Calculations on vacancy-ordered double perovskite cesium hexachlorostannate(IV) with HSE06@PBE yield a calculated Eg^dir of 3.969 eV. As measured, it has a band gap of 3.9 eV (vacancy-ordered double perovskite).
With HSE06@PBE, we obtain for InI3 in P21/c (-1.5% biaxial strain in the (001) plane) a calculated Eg^dir of 3.005 eV.